DFT results

We ran DFT-LDA on L12 AlZr3 and found that its DOS within ~0.2 eV of EF is 0.725 states/eV per atom and its mean carrier speed at the Fermi energy is 3.411 10⁵ m/s. We ran LDA (VWN) on a (111) film of LiZn (thickness ~14 Å, Ga replacing the outermost Zn atoms) and found that its DOS within ~0.2 eV of EF is 0.314 states/eV per atom. We ran GGA-PBE on the (010) Ge2Si4VW2 surface in Fmmm (t_film = 15.9 Å) and found that its DOS within ~0.2 eV of EF is 0.544 states/eV per atom. When LaPd2As2 in I4/mmm is calculated with optB86b-vdW, the DOS within ~0.2 eV of EF is 0.342 states/eV per atom. When Co2FeNi2 in I4/mmm is calculated with GGA-PBE, the DOS within ~0.2 eV of EF is 1.137 states/eV per atom, the spin polarisation of the electronic states near the Fermi level is -70.59 % and the largest on-site spin moment is 2.575 μB. We ran RPBE on the (010) NiPtV surface in Imm2 (t_film = 5.5 Å) and found that its DOS within ~0.2 eV of EF is 1.682 states/eV per atom. When the (001) Ge2LaTi surface in Cmcm (t_film = 4.1 Å) is calculated with DFT-LDA, the DOS within ~0.2 eV of EF is 1.417 states/eV per atom. When the (010) ZrGa2-type Al2Ti surface (t_film = 18.1 Å) is calculated with DFT-LDA, the DOS within ~0.2 eV of EF is 0.460 states/eV per atom.